Simulation summary

compound  space group  theory  result  lab value
triclinic Ti2InCsO6  P-1, #2  r²SCAN+rVV10  mass density 4.81 g/cm³; energy above the convex hull of competing phases 25 meV per atom; cohesive energy 5.85 eV/atom  -
rhombohedral Y3AsS3  R3c, #161  r²SCAN  mass density 4.82 g/cm³; energy above the convex hull of competing phases 78 meV per atom; cohesive energy 5.60 eV/atom  -
cubic AlCaNaH6  F-43m, #216  GGA-PBEsol  mass density 1.81 g/cm³  -
cubic PaCsO3  Pm-3m, #221  r²SCAN  mass density 7.86 g/cm³; energy above the convex hull of competing phases -134 meV per atom; cohesive energy 6.39 eV/atom  -
orthorhombic lanthanum oxyfluoride  Fddd, #70  GGA-PBEsol  mass density 6.16 g/cm³  LaOF (phase not stated): density = 6.02 g/cm³
tetragonal CdMo4B4  P-4m2, #115  r²SCAN+rVV10  mass density 8.73 g/cm³; cohesive energy 6.04 eV/atom; DOS at EF 0.291 per eV per atom  -
orthorhombic AlZnFe3B3  Cmcm, #63  r²SCAN  mass density 6.48 g/cm³; cohesive energy 4.95 eV/atom; DOS at EF 0.176 per eV per atom  -
monoclinic Pr2OSe2  P2_1/c, #14  HSE  mass density 6.32 g/cm³; energy above the convex hull of competing phases 7 meV per atom  -
orthorhombic NbScDy2O7  Imma, #74  r²SCAN  mass density 6.93 g/cm³; energy above the convex hull of competing phases 49 meV per atom  -
sulvanite Cu3NbTe4  P-43m  r²SCAN+rVV10  mass density 6.40 g/cm³; energy above the convex hull of competing phases -77 meV per atom; cohesive energy 3.98 eV/atom  -
monoclinic GaRb3Te3  C2/m, #12  r²SCAN  mass density 3.85 g/cm³; energy above the convex hull of competing phases 6 meV per atom; cohesive energy 2.76 eV/atom  -
orthorhombic CdMgRb4O4  I222, #23  r²SCAN  mass density 4.49 g/cm³; energy above the convex hull of competing phases 26 meV per atom; cohesive energy 3.24 eV/atom  -
BaCu2  P6/mmm  GGA-PBE  mass density 5.82 g/cm³; energy above the convex hull of competing phases 21 meV per atom; cohesive energy 3.02 eV/atom; DOS at EF 0.44 per eV per atom  -
AgMo6S8  R-3  r²SCAN  mass density 5.69 g/cm³; energy above the convex hull of competing phases 31 meV per atom; cohesive energy 4.77 eV/atom; DOS at EF 0.53 per eV per atom  -
monoclinic Ce8B4C5N3  Cm, #8  r²SCAN+rVV10  mass density 7.22 g/cm³; cohesive energy 6.49 eV/atom; DOS at EF 0.524 per eV per atom  -
tetragonal IrLaGe  P4/nmm, #129  r²SCAN  mass density 10.04 g/cm³; energy above the convex hull of competing phases 70 meV per atom; cohesive energy 5.85 eV/atom; DOS at EF 0.34 per eV per atom  -
tetragonal Mg3Li  P4/mmm, #123  r²SCAN  mass density 1.58 g/cm³; energy above the convex hull of competing phases 1 meV per atom; cohesive energy 1.72 eV/atom; DOS at EF 0.30 per eV per atom  -
tetragonal NiAcGe2  I4_1/amd, #141  r²SCAN  mass density 8.65 g/cm³; energy above the convex hull of competing phases -41 meV per atom; cohesive energy 4.71 eV/atom; DOS at EF 0.49 per eV per atom  -
rock-salt CsF  Fm-3m  r²SCAN+rVV10  mass density 4.79 g/cm³; energy above the convex hull of competing phases -359 meV per atom; cohesive energy 3.75 eV/atom  density = 4.627 g/cm³ (NaCl structure), cohesive energy = 164.5 kcal/mol
YMgCu4  F-43m  r²SCAN  mass density 6.62 g/cm³; energy above the convex hull of competing phases -33 meV per atom; cohesive energy 3.79 eV/atom; DOS at EF 0.39 per eV per atom  -
hexagonal SnPdPr  P-62m, #189  r²SCAN  mass density 8.64 g/cm³; energy above the convex hull of competing phases -39 meV per atom; DOS at EF 0.32 per eV per atom  -
perovskite potassium magnesium fluoride  -  r²SCAN  mass density 3.17 g/cm³; energy above the convex hull of competing phases -24 meV per atom; cohesive energy 4.62 eV/atom  density = 3.15 g/cm³ (perovskite, single crystal, 293 K, bulk density)
Gd2RuPd  Fm-3m  r²SCAN  mass density 10.39 g/cm³; energy above the convex hull of competing phases 48 meV per atom; cohesive energy 5.15 eV/atom; DOS at EF 0.48 per eV per atom  -
trigonal CuCo2Ge  P-3m1, #164  r²SCAN  mass density 8.99 g/cm³; energy above the convex hull of competing phases 106 meV per atom; cohesive energy 4.25 eV/atom; DOS at EF 0.39 per eV per atom  -
CeZrRe3Os  P-3m1  GGA-PBE  mass density 14.94 g/cm³; cohesive energy 7.34 eV/atom; DOS at EF 1.04 per eV per atom  -
Ca2H3Br  P-3m1  r²SCAN  mass density 3.01 g/cm³; energy above the convex hull of competing phases 14 meV per atom; cohesive energy 3.17 eV/atom  -
rhombohedral Rh3MgTe6  R-3, #148  r²SCAN  mass density 7.43 g/cm³; energy above the convex hull of competing phases 33 meV per atom; cohesive energy 3.71 eV/atom; DOS at EF 0.23 per eV per atom  -
Gd2ScO4Cl  I4mm  r²SCAN  mass density 5.71 g/cm³; energy above the convex hull of competing phases 121 meV per atom; cohesive energy 6.61 eV/atom  -
triclinic Al5Ge2O24As5  P1, #1  r²SCAN  mass density 3.50 g/cm³; energy above the convex hull of competing phases 36 meV per atom; cohesive energy 5.09 eV/atom  -
monoclinic WNa3O4Cl  P2_1, #4  r²SCAN  mass density 3.81 g/cm³; cohesive energy 4.89 eV/atom  -
phoenicochroite (basic lead chromate)  -  r²SCAN+rVV10  mass density 7.21 g/cm³; energy above the convex hull of competing phases -31 meV per atom; cohesive energy 4.72 eV/atom  density = 7.01 g/cm³ (phoenicochroite)
tetragonal cesium tetrachlorocadmate  I4/mmm, #139  DFT-LDA  mass density 4.01 g/cm³  -